Computed values

DFT-HSE06 predicts that a P-on-N substitution (PN) in Ti6CN2 in P42/mnm (substituted fraction x = 1/8) has a density of electronic states g(E) within roughly 0.4 eV on either side of the Fermi level of 0.378 states/eV per atom.

mBEEF gives a Si-on-Al substitution (SiAl) (12-fold site) in CoAl4 in I4/mmm (substituted fraction x = 1/36) a density of electronic states g(E) within roughly 0.4 eV on either side of the Fermi level of 0.413 states/eV per atom.